First-principles data

Q: What does HSE03 give for InGe2SbTe5 (P3m1)?
A: The calculated band gap is 0.35 eV.